Simulation summary

Al–As bond oxidation in AlCl2(H2O)-AsH2 (AlAs cluster model) by aqueous H2O2 (with 3 extra water molecules treated explicitly, 1 mol L⁻¹ etchant, oxidation via a multistep mechanism) was studied in PBE0-D3(BJ)/SMD//B3LYP-D4 (remark: this method missed its lab check; the change with temperature is unreliable; B3LYP-D4 and ωB97M-V disagree, so the saddle may be misplaced; the metal has fewer neighbors than in many solids, so may react far more easily than its film; the metal may hold too few waters; ωB97M-V's barriers on metals are below measured ones), where its log10 of the Eyring rate constant per bond (s⁻¹) at 80 °C and 1 M etchant equals 2.3. Within LC-ωPBE-D3(BJ)/SMD//B3LYP-D4, Ge cluster model Ge(GeH3)(OH)2-GeH3 undergoing Ge-Ge oxidation by peroxyacetic acid in water (with 3 extra water molecules treated explicitly, 1 mol L⁻¹ etchant, oxidation via a multistep mechanism) (remark: this method missed its lab check; B3LYP-D4 and ωB97M-V disagree, so the saddle may be misplaced; ωB97M-V's barriers for Ge and SiGe are far above those from measured etch rates) is found to have a log10 of the Eyring rate constant per bond (s⁻¹) at 25 °C and 1 M etchant of -9.4.